* amorphous InGaZnO4 (cooled at 270 K/ps), In atom (bonded to 5 O; to 6 O without the defect; 2.22 Å from the defect) at an O vacancy (charge +2; the missing O was bonded to 1 In, 1 Ga and 2 Zn; nearest metals In at 2.2 Å, Ga at 2.4 Å, Zn at 2.4 Å, Zn at 2.5 Å and In at 3.6 Å): LAK on r²SCAN geometries (remark: such values missed their lab check, which had only other elements; a learned potential made the glass; the sign means little, as η is near 1) C_Q(¹¹⁵In) -195 MHz